Calculated properties

amorphous indium-gallium oxide (1:5 In:Ga), Ga atom (bonded to 4 O; 3.89 Å from the defect) at an O vacancy holding one H (charge -1; as H on metal; the missing O was bonded to 3 Ga; nearest metals Ga at 1.9 Å, Ga at 2.1 Å, Ga at 2.2 Å, Ga at 3.2 Å and Ga at 3.3 Å) / r2SCAN (remark: such values missed their lab check; a learned potential made the glass; metals trap two of the electrons, and in HSE06 such forms are almost never as stable as charge +1) / C_Q (e²qQ/h) of ⁷¹Ga: -16.2 MHz / electric-field-gradient (EFG) asymmetry η: 0.37
amorphous indium-gallium oxide (2:1 In:Ga), Ga atom (bonded to 4 O at 1.79 to 1.92 Å), quenched structure 5, no defects / r2SCAN (remark: such values missed their lab check; a learned potential made the glass) / C_Q (e²qQ/h) of ⁷¹Ga: -15.1 MHz / electric-field-gradient (EFG) asymmetry η: 0.85
amorphous gallium-zinc oxide (1:5 Ga:Zn), Ga atom (bonded to 4 O at 1.82 to 1.88 Å) (the higher in coupling of 2 such), quenched structure 7, no defects / r2SCAN (remark: such values missed their lab check; a learned potential made the glass) / C_Q (e²qQ/h) of ⁷¹Ga: 13.5 MHz / electric-field-gradient (EFG) asymmetry η: 0.79
amorphous gallium-zinc oxide (5:1 Ga:Zn), Ga atom (bonded to 4 O; to 5 O without the defect; 3.90 Å from the defect) at interstitial H (charge -1; as a hydroxyl; nearest metals Zn at 2.2 Å, Ga at 2.6 Å, Ga at 2.7 Å, Ga at 2.8 Å and Ga at 2.9 Å) / LAK on r2SCAN geometries (remark: such values missed their lab check; a learned potential made the glass; metals trap two of the electrons; includes a lasting rearrangement of the glass) / C_Q (e²qQ/h) of ⁷¹Ga: 14.4 MHz
amorphous oxide with a metal composition of In:Ga:Zn = 1:4:1, Ga atom (bonded to 4 O; 3.95 Å from the defect) at an O vacancy holding one H (charge +1; as H on metal; the missing O was bonded to 2 Ga and 1 Zn; nearest metals Ga at 1.7 Å, Ga at 2.2 Å, Zn at 2.7 Å, Ga at 2.9 Å and Ga at 3.5 Å) / HSE06 on r2SCAN geometries (remark: such values missed their lab check; a learned potential made the glass) / C_Q (e²qQ/h) of ⁷¹Ga: 13.5 MHz
amorphous oxide with a metal composition of In:Ga:Zn = 3:2:1, Ga atom (bonded to 4 O at 1.82 to 1.87 Å), quenched structure 7, no defects / r2SCAN (remark: such values missed their lab check; a learned potential made the glass; the sign means little, as η is near 1) / C_Q (e²qQ/h) of ⁷¹Ga: 11.4 MHz / electric-field-gradient (EFG) asymmetry η: 0.92
amorphous oxide with a metal composition of In:Ga:Zn = 2:3:1, Ga atom (bonded to 5 O; 3.74 Å from the defect) at an O vacancy with one H 2.1 Å away (charge -1; as H on metal; the missing O was bonded to 1 In and 2 Ga; the metals nearest to the vacant site are Ga at 1.6 Å, Ga at 1.6 Å, In at 2.3 Å, Ga at 3.5 Å and Ga at 3.8 Å) / r2SCAN (remark: such values missed their lab check; a learned potential made the glass; metals trap two of the electrons, and in HSE06 such forms are almost never as stable as charge +1) / C_Q (e²qQ/h) of ⁷¹Ga: -10.5 MHz / electric-field-gradient (EFG) asymmetry η: 0.11
amorphous gallium-zinc oxide (2:1 Ga:Zn), Ga atom (bonded to 4 O; 3.51 Å from the defect) at an O vacancy holding one H (charge +1; as H on metal; the missing O was bonded to 3 Ga; nearest metals Ga at 1.6 Å, Ga at 2.7 Å, Ga at 3.2 Å, Ga at 3.4 Å and Zn at 3.4 Å) / LAK on r2SCAN geometries (remark: such values missed their lab check; a learned potential made the glass) / C_Q (e²qQ/h) of ⁷¹Ga: -23.6 MHz
amorphous oxide with a metal composition of In:Ga:Zn = 1:3:6, Ga atom (with a share of the trapped electrons; neighbours O at 1.86, 1.90 and 1.98 Å; nearest metal Ga at 2.43 Å; 1.47 Å from the defect) at an O vacancy (charge 0; the missing O was bonded to 2 Ga and 1 Zn; nearest metals Ga at 1.5 Å, Ga at 1.6 Å, Zn at 2.4 Å, Ga at 3.3 Å and Zn at 3.5 Å) / HSE06 on r2SCAN geometries (remark: such values missed their lab check; a learned potential made the glass) / C_Q (e²qQ/h) of ⁷¹Ga: -22.5 MHz / electric-field-gradient (EFG) asymmetry η: 0.74
amorphous indium-gallium oxide (1:2 In:Ga), Ga atom (bonded to 4 O; 3.92 Å from the defect) at an O vacancy (charge +2; the missing O was bonded to 1 In and 2 Ga; nearest metals Ga at 2.0 Å, Ga at 2.1 Å, In at 2.2 Å, Ga at 3.3 Å and Ga at 3.5 Å) / HSE06 on r2SCAN geometries (remark: such values missed their lab check; a learned potential made the glass; the sign means little, as η is near 1) / C_Q (e²qQ/h) of ⁷¹Ga: -13.3 MHz
amorphous-phase Ga2O3, Ga atom (neighbours O at 1.95, 2.01, 2.01, 2.02 and 2.34 Å; H at 1.54 Å; nearest metal Ga at 2.94 Å; 1.54 Å from the defect) at an O vacancy holding one H (charge -1; as H on metal; the missing O was bonded to 3 Ga; nearest metals Ga at 1.7 Å, Ga at 1.7 Å, Ga at 2.0 Å, Ga at 3.3 Å and Ga at 3.3 Å) / HSE06 on r2SCAN geometries (remark: such values missed their lab check; a learned potential made the glass; metals trap two of the electrons) / C_Q (e²qQ/h) of ⁷¹Ga: -30.3 MHz / electric-field-gradient (EFG) asymmetry η: 0.45
amorphous gallium-zinc oxide (1:1 Ga:Zn), Ga atom (bonded to 4 O; 3.13 Å from the defect) at an O vacancy holding two H (charge 0; as two H on metals; the missing O was bonded to 2 Ga and 1 Zn; nearest metals Ga at 1.7 Å, Ga at 2.0 Å, Zn at 2.4 Å, Zn at 3.0 Å and Zn at 3.3 Å) / HSE06 on r2SCAN geometries (remark: such values missed their lab check; a learned potential made the glass) / C_Q (e²qQ/h) of ⁷¹Ga: -11.8 MHz
amorphous oxide with a metal composition of In:Ga:Zn = 3:1:1, Ga atom (neighbours O at 1.82, 1.82 and 1.91 Å; H at 1.56 Å; nearest metal In at 3.01 Å; 1.56 Å from the defect) at an O vacancy holding one H (charge +1; as H on metal; the missing O was bonded to 2 In, 1 Ga and 1 Zn; nearest metals Ga at 1.7 Å, In at 2.2 Å, In at 2.3 Å, Zn at 2.7 Å and Ga at 3.2 Å) / HSE06 on r2SCAN geometries (remark: such values missed their lab check; a learned potential made the glass; includes a lasting rearrangement of the glass) / C_Q (e²qQ/h) of ⁷¹Ga: 24.3 MHz / electric-field-gradient (EFG) asymmetry η: 0.46
amorphous oxide with a metal composition of In:Ga:Zn = 1:2:1, Ga atom (bonded to 4 O; to 5 O without the defect; 2.36 Å from the defect) at interstitial H (charge -1; as a hydroxyl; nearest metals Ga at 2.4 Å, Ga at 2.4 Å, In at 2.8 Å, Ga at 2.9 Å and Ga at 3.0 Å) / r2SCAN (remark: such values missed their lab check; a learned potential made the glass; it may ionize in a larger cell; metals trap two of the electrons, and in HSE06 such forms are almost never as stable as charge +1; includes a lasting rearrangement of the glass) / C_Q (e²qQ/h) of ⁷¹Ga: 10.3 MHz / electric-field-gradient (EFG) asymmetry η: 0.22
amorphous oxide with a metal composition of In:Ga:Zn = 4:1:1, Ga atom (bonded to 5 O at 1.88 to 2.22 Å), quenched structure 5, no defects / HSE06 on r2SCAN geometries (remark: such values missed their lab check; a learned potential made the glass) / C_Q (e²qQ/h) of ⁷¹Ga: -11.3 MHz
amorphous gallium-zinc oxide (1:2 Ga:Zn), Ga atom (bonded to 4 O; 3.23 Å from the defect) at interstitial H (charge -1; as a hydroxyl; nearest metals Zn at 2.4 Å, Zn at 2.5 Å, Zn at 2.6 Å, Zn at 2.6 Å and Ga at 3.2 Å) / HSE06 on r2SCAN geometries (remark: such values missed their lab check; a learned potential made the glass; metals trap two of the electrons, and in HSE06 such forms are almost never as stable as charge +1; includes a lasting rearrangement of the glass; the sign means little, as η is near 1) / C_Q (e²qQ/h) of ⁷¹Ga: -12.7 MHz
amorphous-phase InGaZnO4, Ga atom (bonded to 3 O and 1 H; to 4 O without the defect; 1.44 Å from the defect) at an O vacancy with one H 2.4 Å away (charge -1; as H on metal; the missing O was bonded to 3 In and 1 Ga; the metals nearest to the vacant site are Ga at 1.4 Å, In at 1.9 Å, In at 2.1 Å, In at 2.5 Å and Ga at 3.4 Å) / HSE06 on r2SCAN geometries (remark: such values missed their lab check; a learned potential made the glass; it may ionize in a larger cell; metals trap two of the electrons, and in HSE06 such forms are almost never as stable as charge +1) / C_Q (e²qQ/h) of ⁷¹Ga: 8.3 MHz
amorphous oxide with a metal composition of In:Ga:Zn = 5:1:3, Ga atom (bonded to 4 O; 2.92 Å from the defect) at interstitial H (charge -1; as H on metal; nearest metals Zn at 1.7 Å, In at 1.9 Å, Zn at 2.5 Å, Ga at 2.9 Å and In at 3.2 Å) / LAK on r2SCAN geometries (remark: such values missed their lab check; a learned potential made the glass; usually not the lowest form at this charge) / C_Q (e²qQ/h) of ⁷¹Ga: 9.4 MHz